| formula | space group | functional | result |
|---|---|---|---|
| Co3Rh2Pd4 | C2/m | r2SCAN | rigidity modulus 67 GPa; elastic modulus 179 GPa |
| Mg₂SeS₃ | P2₁, No. 4 | the study of doping limits (r2SCAN+rVV10, against HSE06's band edges) | p-type pinning energy relative to the VBM 0.03 eV; n-type doping limit below the conduction band minimum 1.14 eV |
| gadolinium titanium oxide Gd₁₅TiO₂₄ | R3̄, No. 148 | r2SCAN | ρ_calc 7.52 g cm⁻³; E_hull (compound itself excluded from the hull) 25 meV atom⁻¹; atomisation energy per atom 7.00 eV per atom |
| Ta₄TiHf₃Si₉P₃S₄ | P4mm, No. 99 | r2SCAN | rigidity modulus 96 GPa; elastic modulus 239 GPa |